Computed values

When TlCuSc₂Se₄ (R3m, rhombohedral) (element: Cu, temperature: 600, vacancies: 0) is calculated with PET-MAD, by classical dynamics (remark: an upper limit), the log10 of the Cu tracer diffusivity (or its upper bound) at 600 K in the defect-free crystal from universal MLIP molecular dynamics is -5.85 cm²/s and the log₁₀ σ_ion of Cu (value or upper limit, 600 K, perfect crystal, uMLIP-MD) is -1.35 S/cm.
We ran G₀W₀@r²SCAN on β-bismuth(III) arsenate and found that its calculated Eg^G₀W₀ is 4.92 eV.
We ran HSE06 level and multiphonon plus radiative capture, with detailed balance on Al₁₀Ga₂₆N₃₆:Mg and found that its temperature of the DLTS peak is 184 K.
We ran r2SCAN on Cs2BeTiO4 (F-43m) and found that its ΔEf is -2.67 eV per atom.
When HfN/2.1 nm HfO₂/0.5 nm SiO₂ (O-plane vacancies: 3, contact-plane vacancies: 4) is calculated with LDA, the transistor threshold voltage VTH is 0.169 V, the base-10 logarithm of the gate leakage current density is -3.46 A/cm², the channel charge density is 9.35 10¹²/cm², the effective work function is 4.37 eV and the W_sep is 8.14 J m⁻².
We ran r²SCAN+rVV10 on TlHf₂Te₄ (R3m, rhombohedral) and found that its atomic volume is 30.5 Å3/atom.
We ran r2SCAN on BaNi₂Ge₂ (I4/mmm, tetragonal) and found that its ΔEf is -0.49 eV per atom.
We ran r2SCAN on interstitial O in Cs4Rb6Cd2O7 (P-1) and found that its binding energy of a single interstitial O atom is 1.13 eV, its V(host + one O atom) − V(host) is 20.6 Å3 and its net spin moment change of the simulation cell after inserting one oxygen atom is 0.00 μB.